| formula | space group | case | functional | remark | result |
|---|---|---|---|---|---|
| MgCd3Zn2Te6 | No. 8 | - | GGA-PBEsol | - | direction-averaged hole mass m_h (harmonic mean) 0.227 m_0 |
| TiVAl2 | No. 123 | - | DFT-LDA | doubtful: it includes the strain energy of another functional's geometry | formation energy -0.30 eV/atom |
| NbTi3O8 | No. 12 | substitutional indium on the titanium site (In_Ti) (site 1 of 2), substitution level 1/12 | PET-MAD-S 1.6 (machine-learned potential) | - | energy of substitution 3.70 eV |
| Nb4AlC2P | No. 187 | substitutional germanium on the aluminum site (Ge_Al), substitution level 1/4 | HSE | - | DOS near E_F (about ±0.4 eV) 0.311 states/eV per atom |